Calculated properties

crystal	space group	theory	volume [Å³/atom]
rhombohedral Ti₃TaC₂N₂	R3̄m, #166	r2SCAN	10
tetragonal BiCrIrO₆	P4₂nm, #102	r2SCAN+U	12